First-principles data

crystal  case  functional  Hirshfeld charge on the Sb atom [e]  least positive Hirshfeld charge on one Cl atom [e]  most positive Hirshfeld charge on one Cl atom [e]  Hirshfeld charge on the dimethyl ether ligand [e]
gaseous SbCl3(OMe2)  name: trichloro(dimethyl ether)antimony  ωB97X-D3(BJ)  0.47  -0.22  -0.18  0.10